First-principles data

formula & system & theory & remark & log10 of net reaction events per site per second at 150 °C, disregarding competing reactions & log10 of net reaction events per site per second at 250 °C, disregarding competing reactions & log10 of net reaction events per site per second at 350 °C, disregarding competing reactions & log10 of net reaction events per site per second at 450 °C, disregarding competing reactions \\
\hline
bare Cu(111) & reaction C4H3S* + H2 → thiophene + H* at a full inhibitor layer of thiophene (bound by thiophene → C4H3S* + ½ H2; 4.7 per nm²), 1.48 nm² cell, gas at 10 Pa & transition-state theory on r2SCAN+rVV10 & this method missed its lab check on layers' densities and losses; the loss may only thin the layer & -8.8 & -6.6 & -5.2 & -4.1 \\